Calculated properties

monoclinic CoCr2Te4 (cobalt chromium telluride) [C2/m], (001) surface plane, 11.6 Å thick film | LDA (remark: doubtful: it includes the strain energy of another functional's geometry) | specific surface energy: 1.10 J/m^2